First-principles data

| Compound | System | Method | Remark | Result |
|---|---|---|---|---|
| an O vacancy near the interface of HfO2/SiO2 on Si0.75Ge0.25(001) strained to Si | 1.2 Å into the amorphous SiO2 from interface 1, the upper (001) face of Si0.75Ge0.25 against SiO2, total charge 0, reaction: Si-Si + H2O → Si-OH + H-Si | RPBE | one path at one site in one model; may include a change elsewhere in the stack; not checked against measurements | energy of the initial state relative to the neutral site alone and H2O in the gas 0.26 eV; energy of the transition state relative to the neutral site alone and H2O in the gas 1.30 eV; energy of the final state relative to the neutral site alone and H2O in the gas -0.94 eV |
| O vacancy near the amorphous SiO2/β-Ga2O3(-201) interface | 5.1 Å into the amorphous SiO2 from interface 1, total charge 0, reaction: Si-Si + H2O → Si-OH + H-Si | r2SCAN+rVV10 | one path at one site in one model; an end point may not be fully relaxed; not checked against measurements | energy of the initial state relative to the neutral site alone and H2O in the gas -0.04 eV; energy of the transition state relative to the neutral site alone and H2O in the gas 1.21 eV |